Crystal & Case & Functional & Remark & Quadrupole coupling C_Q of ⁶⁷Zn [MHz] \\
\hline
amorphous InGaZnO4 of low density (5.53 g/cm³) & Zn atom (bonded to 4 O; 3.84 Å from the defect) at an O vacancy (charge +2; the missing O was bonded to 2 In and 1 Ga; nearest metals In at 2.1 Å, In at 2.5 Å, Ga at 2.6 Å, Ga at 3.2 Å and Zn at 3.6 Å) & LAK on r2SCAN geometries & such values missed their lab check; a learned potential made the glass; includes a lasting rearrangement of the glass; the sign means little, as η is near 1 & 17.6 \\